DFT results

YLuAl2O6 in R32 | DFT (PBEsol) (remark: doubtful: the cell and its end members may not have kept one structure) | formation energy referenced to the R-3c phases of YAlO3 and LuAlO3: 2.295 meV/atom